Simulation summary

N12 predicts that the neutral hydrogen interstitial in orthorhombic ordered In0.125Ga0.25Al0.625N (No. 21) (32-atom host supercell, chemical potentials taken from the elemental phases) has a defect formation energy of 2.60 eV.
r2SCAN meta-GGA gives a neutral indium-site vacancy (12-fold site) in monoclinic Ag4CuIn (No. 8) (calculated in a cell of 36 atoms) a D(E) averaged from about 0.4 eV below to about 0.4 eV above EF of 0.276 states/eV per atom.
r2SCAN meta-GGA predicts that SrCo2GeP (I4mm) has a D(E) averaged from about 0.4 eV below to about 0.4 eV above EF of 0.548 states/eV per atom.
MACE-MPA-0 (machine-learned potential) predicts that a neutral tellurium-site vacancy (next to 3 Mo) in orthorhombic ordered W0.25Mo0.75STe (No. 25) (24-atom host supercell, chemical potentials taken from the elemental phases) (remark: doubtful: it includes the strain energy of another functional's geometry) has a defect formation energy of 1.95 eV.
HSE06 hybrid DFT predicts that sulfur-site nitrogen in trigonal Sc5Sb3S (No. 162) (1 in every 6 substituted) has a substitution energy E_sub of 0.82 eV.
TASK predicts that a sheet of LaH2Cl (R-3m) (3 layers) has an electron effective mass of 1.76 m₀.
r2SCAN meta-GGA predicts that cubic LiMoOsAl (No. 216) has an average volume per atom of 13.8 Å³/atom.
DFT (PBEsol) predicts that tetragonal La2CoPd3Ge4 (No. 99) has a D(E) averaged from about 0.4 eV below to about 0.4 eV above EF of 0.652 states/eV per atom.